* CH2N* on the Mo/N-terminated β-Mo2N(001) surface: rev-vdW-DF2 (remark: this method missed its lab check) formation energy (against CH4(g), NH3(g) and H2(g)) 0.33 eV
* wet-etch step in which H3PO4 in water breaks the Si-N bond of the SiCN cluster model Si(CH3)2(NH2)-NHSiH3, 3 added explicit waters, c(etchant) = 1 mol/L, along the associative path: PBE0-D3(BJ)/SMD//B3LYP-D4 (remark: this method missed its lab check; the change with temperature is unreliable; ωB97M-V's Si-N barriers are far below those from measured etch rates) log10 of the Eyring rate per bond in s⁻¹ (80 °C, 1 mol/L of etchant) 7.2, log10 of the Eyring rate per bond in s⁻¹ (160 °C, 1 mol/L of etchant) 8.0
* Ca3Ag2Al7 (space group R-3m), r2SCAN lattice parameters and atomic positions: LAK + Boltzmann transport with a constant mean free path (remark: the same calculation in r2SCAN missed its lab check; the mean Hall coefficient's sign depends on the scattering that is assumed) ordinary weak-field Hall coefficient at 295 K (negative if electron-like) (field along a) -1.85 ×10⁻¹⁰ m³/C, ordinary weak-field Hall coefficient at 295 K (negative if electron-like) (field along c) 1.76 ×10⁻¹⁰ m³/C, ordinary weak-field Hall coefficient at 295 K (negative if electron-like) (averaged over directions) -0.643 ×10⁻¹⁰ m³/C
* Sb adatom defect in free-standing monolayer MoSe2 (2H phase): rev-vdW-DF2 (remark: not checked against measurements) binding energy of the free neutral atom to the sheet (positive if bound) 0.36 eV
* interstitial carbon impurity at an asymmetric coincidence boundary (Σ33, 33.6°) with (-2 -13 5)/(-3 -3 2) planes in bcc molybdenum, 76 sites prescreened with a machine-learned potential, this one at rank 56 from the most stable, 0.72 solute atoms per square nanometre: DFT-PBEsol (remark: not checked against measurements) segregation energy from its most stable site in bulk Mo (negative if bound) -0.29 eV
* a-InGaZnO (In:Ga:Zn = 2:1:3), O atom (bonded to 4 In; 3.75 Å from the defect) at an O vacancy (charge 0; the missing O was bonded to 2 In and 1 Zn; nearest metals Zn at 1.7 Å, In at 1.9 Å, In at 2.1 Å, In at 3.3 Å and Zn at 3.5 Å): DFT (r2SCAN) (remark: such values missed their lab check; a learned potential made the glass; it may ionize in a larger cell) quadrupole coupling C_Q of ¹⁷O -1.86 MHz, field-gradient asymmetry η 0.36
* trimethyl(pyrrolidino)silane adsorbed on α-cristobalite SiO2(101) with 4.9 single silanols per nm², molecular adsorbate, areal density 0.61 nm⁻²: r2SCAN+rVV10 (remark: this method missed its lab check) adsorption energy (negative if bound) -1.08 eV
* Ti(OH)3-NH2 + HF/H3O⁺ reaction (aq, Ti–N cleavage, cluster model of oxidized Ti nitride surface), pathway with the new ligand coordinating to the metal first, 3 additional explicit waters, preformed etchant complex at 1 mol/L: ωB97M-V/C-PCM//B3LYP-D4 (remark: this method missed its lab check; the metal has fewer neighbors than in many solids, so may react far more easily than its film; the metal may hold too few waters; ωB97M-V's barriers on metals are below measured ones) Gibbs energy barrier at 25 °C (largest rise from the reactants or any minimum reached first) 45.1 kJ/mol, log10 of the Eyring rate per bond in s⁻¹ (25 °C, 1 mol/L of preassociated etchant) 4.9
* wurtzite zinc oxide (space group P63mc), Pt_i, Δμ_i = 0 for all elements, relative to the elemental phases: rev-vdW-DF2 with HSE06 band edges (remark: a lower state may be missing; not checked against measurements) formation energy with Fermi level in mid gap 4.75 eV, most stable charge with Fermi level in mid gap 2 e
* gas-phase formation of IrHF5 and SiHCl2F from IrF6 and SiH2Cl2 via ligand exchange: PW6B95-D3(BJ)//ωB97X-D3(BJ) (remark: not checked against measurements; strong spin-orbit coupling is left out) reaction enthalpy at 298 K -154.2 kJ/mol
* an O vacancy near the interface of amorphous HfO2 on amorphous In2O3, 2.6 Å into the amorphous In2O3 from interface 2, total charge 0, reaction: the O vacancy + H2 → 2 H on its cations: RPBE + transition-state theory with a kT/h prefactor (remark: one path at one site in one model; may include a change elsewhere in the stack; not checked against measurements) log10 of the zero-point-corrected reverse rate per second (at 125 °C) 2.6, log10 of the zero-point-corrected reverse rate per second (at 400 °C) 7.1
* BHCl2/Cu(111) adsorption system: rev-vdW-DF2 shortest bond from adsorbate Cl to surface Cu 2.49 Å, shortest bond from adsorbate B to surface Cu 2.17 Å, shortest bond from adsorbate H to surface Cu 1.82 Å, Cl-B bond length within the adsorbate 1.85 Å, B-H bond length within the adsorbate 1.25 Å
* surface reaction AlH(CH3)2_ads → Al(CH3)2_ads + H_ads on CoAl(110), Al/Co termination: optB88-vdW//rev-vdW-DF2 (remark: the same calculation in rev-vdW-DF2 missed its lab check; it probably has a faster way to split) activation barrier from the adsorbed reactant 0.04 eV, energy of the transition state relative to the gas-phase reactant -2.44 eV
* gaseous Pt(PMe3)2: PBE0-D3(BJ) Pt-P distance (centre to ligand) 2.228 Å, intrinsic atomic orbital charge on the central Pt -0.49 e, Bader charge on the central Pt -0.54 e
* WCl5 adsorbed on hydroxylated monoclinic HfO2(-111), with 2.3 terminal OH and 2.3 bridging OH per nm², coverage 0.76 per nm², reacted: split into WCl4 (on Hf and O) and Cl (on Hf), 1 W-Cl bond opened: HSE06-D3//r2SCAN+rVV10 (remark: not checked against measurements; other products may be lower) reactive adsorption energy from the gas (negative if exothermic) -3.95 eV
* near-interface trivalent silicon (two N back bonds, one O back bond), Si2N2O on Si(001), 3.5 Å into the amorphous Si2N2O from interface 1, total charge 0, reaction: Si• + HCl → Si-Cl + H: r2SCAN+rVV10 (remark: one path at one site in one model; an end point may not be fully relaxed; more than one step, with one saddle converged; the path dips below its start; not checked against measurements) forward barrier 0.30 eV
* wurtzite GaN with Nd on 4.17% of the cation sites, stress-free, one quasi-random Ga46Nd2N48 cell, uniform polarization reversal through the layered hexagonal structure: DFT (r2SCAN) (remark: not checked against measurements) switching barrier 469.8 meV per formula unit, energy of the reversed state relative to the start, with the dopants left in place 0.0 meV per formula unit, spontaneous polarization (half the charge switched along c) 130.4 μC/cm²
* corundum (alumina), O_i, charge -1, spin 1/2, about C2 symmetry, nucleus: Al with 6 O at 1.86 to 2.03 Å, 2.48 Å from the atom with the most spin, mean of 2 alike: hybrid DFT (HSE06) (remark: this charge is never the stable one; the isotropic part lacks core polarization) isotropic ²⁷Al hyperfine coupling a -7.11 MHz, axial ²⁷Al hyperfine coupling b (A∥ = a + 2b) 0.75 MHz
* bare monoclinic ZrO2(-111), O atom (bonded to C, and to Zr of the surface; accepting an H bond from O) of intact adsorbed hexafluoroacetylacetone (enol), coverage 0.75 per nm²: PBEsol ΔSCF on r2SCAN+rVV10 geometries (remark: its lab check passed, but had no case like this; at best metastable, as a reacted form is lower) core-level O 1s binding energy (from the vacuum level of the adsorbate-free surface, calibrated to one measured line) 536.56 eV, core-level O 1s binding-energy shift (relative to the substrate's own line) 1.22 eV
* CH3C adsorbed on Co/Si-terminated CoSi(100), surface cell area 1.17 nm²: r2SCAN+rVV10//rev-vdW-DF2 (remark: not checked against measurements; the energy of spin polarization is rev-vdW-DF2's; the slab's lower magnetic state isn't used) mean formation energy per adsorbate (2.6 per nm², against CH4(g) and H2(g)) 1.82 eV, mean formation energy per adsorbate (4.3 per nm², against CH4(g) and H2(g)) 1.97 eV
* clean C54-TiSi2(001), reaction Ru(dmpd)2 → C14H21Ru* + H* (by C-H scission; Ru(dmpd)2 = bis(2,4-dimethylpentadienyl)ruthenium), 1.57 nm² surface unit cell, gas-phase pressure of 10 Pa: transition-state theory on r2SCAN+rVV10 (remark: this method missed its lab check on sticking probabilities; a higher saddle may lie on the way; assumes that the H is carried off; crowded by its periodic images; includes a rearrangement of the surface; other bonds change too; the adsorbed molecule has a nearly broken bond; the slab has a lower form) log10 of the net rate per site in s⁻¹, ignoring competing reactions (150 °C) -2.0, log10 of the net rate per site in s⁻¹, ignoring competing reactions (250 °C) 0.6, log10 of the net rate per site in s⁻¹, ignoring competing reactions (350 °C) 2.4, log10 of the net rate per site in s⁻¹, ignoring competing reactions (450 °C) 3.5
* intermediate of the gas-phase oxidative addition Cu(hfac) + Si2H6 → Cu(SiH3)2(hfac), singlet, with both the old and the new bonds; hfac: hexafluoroacetylacetonate: ωB97X-D3(BJ) entropy at 298 K and 1 bar relative to the separated reactants -163.1 J/(mol K), Cu-H distance (shorter additional bond between the two reactants) 1.80 Å, Cu-H Mayer bond order (shorter additional bond between the two reactants) 0.23, Cu-H distance (longer additional bond between the two reactants) 1.81 Å, Cu-H Mayer bond order (longer additional bond between the two reactants) 0.22, total Hirshfeld charge on the first reactant's atoms -0.09 e
* Rh(acac)3 adsorbed on Al/Rh-terminated RhAl(110), acac: acetylacetonate: detailed balance with unit sticking on rev-vdW-DF2 (remark: this method missed its lab check on binding energies) log10 of the desorption rate constant in s⁻¹ (200 °C) 9.6, log10 of the desorption rate constant in s⁻¹ (300 °C) 11.6, log10 of the desorption rate constant in s⁻¹ (400 °C) 13.0
* reaction Rh(MeCp)(chd)(g) + 6 N2H4(g) → Rh(s) + 12 HCN(g) + 27/2 H2(g), chd: 1,3-cyclohexadiene: optB88-vdW//rev-vdW-DF2 (remark: this method missed its lab check, putting depositions too far uphill) electronic reaction energy 12.77 eV, reaction free energy with each gas at 1 bar (200 °C) -3.47 eV, reaction free energy with each gas at 1 bar (300 °C) -6.08 eV, reaction free energy with each gas at 1 bar (400 °C) -8.73 eV
* isolated Lu⁰–Ir⁰ atom pair, head-on impact, CM-frame energies, lowest electronic state obtained: scalar-relativistic r2SCAN (remark: not checked against measurements) distance of closest approach (at 300 eV) 0.977 Å, distance of closest approach (at 1000 eV) 0.756 Å, distance of closest approach (at 3000 eV) 0.577 Å
* aqueous cleavage of the Ge-Si bond of Ge(OSiH3)(SiH3)2-SiH3 (a cluster model of SiGe under its native oxide) by F⁻, 3 added explicit waters, c(etchant) = 1 mol/L, along the associative path: ωB97M-V/C-PCM//B3LYP-D4 (remark: this method missed its lab check; no saddle was found, so a constrained structure stands in for it) Gibbs energy of the first transition state relative to the separated reactants (Ge-F forms, 25 °C) 53.8 kJ/mol
* decomposition of CH2NH2* to CH2* + NH2* on the Si-terminated (10-11) facet of hexagonal-phase MoSi2: r2SCAN+rVV10//rev-vdW-DF2 (remark: not checked against measurements; the surface itself rearranges) reaction energy (each species adsorbed separately) -1.26 eV
* amorphous Ga2O3, Ga atom (neighbours O at 1.76, 1.85 and 1.90 Å; H at 1.56 Å; nearest metal Ga at 3.10 Å; 1.56 Å from the defect) at an O vacancy holding two H (charge +2; as one H on metal and a hydroxyl; the missing O was bonded to 4 Ga; nearest metals Ga at 1.8 Å, Ga at 2.1 Å, Ga at 2.2 Å, Ga at 2.4 Å and Ga at 3.3 Å): HSE06 ΔSCF on r2SCAN geometries (remark: not checked against measurements; a learned potential made the glass; without the cell's charged background, about 0.2 eV higher per unit of positive charge) core-level Ga 2p binding-energy shift (relative to its element's mean in the defect-free film) -0.02 eV
* interstitial hydrogen near the interface of SiO2 with Si0.5Ge0.5(001) pseudomorphically strained to Si, 1.8 Å deep in the amorphous SiO2 measured from interface #1, number of Si bonds 1 for charge +1 e and 1 for charge -1 e: hybrid DFT (HSE06) (remark: one site in one model; this method missed its lab check) isotropic Ge-73 hyperfine coupling of the atom with the most spin (charge state 0) -114.1 MHz
* dissociation step Al(CH3CH(CH2)CH3)3F(ad) → Al(CH3CH(CH2)CH3)3(ad) + F(ad) on the Al/Ir-terminated IrAl(110) slab: harmonic transition-state theory on r2SCAN+rVV10//rev-vdW-DF2 (remark: the same calculation in rev-vdW-DF2 missed its lab check on barriers; the barrier may be far too high, as the path may not begin at the reactant's lowest pose) log10 of the backward rate constant in s⁻¹ (300 °C, per site at unit coverages) 8.9
* breakup of the free BS⁺ molecular ion into atomic boron and S⁺: ωB97M-V//ωB97X-D3(BJ) (remark: not checked against measurements) dissociation energy at 0 K 5.07 eV
* isolated Ga⁰–Ag⁰ atom pair, lowest-energy state found, μ > 0 for Ag(δ+) polarity: scalar-relativistic r2SCAN dipole moment (0.7 Å apart) -2.16 D, dipole moment (0.8 Å apart) -1.82 D, dipole moment (0.9 Å apart) -1.30 D, dipole moment (1 Å apart) -0.18 D, dipole moment (1.1 Å apart) -0.99 D, dipole moment (1.2 Å apart) -0.71 D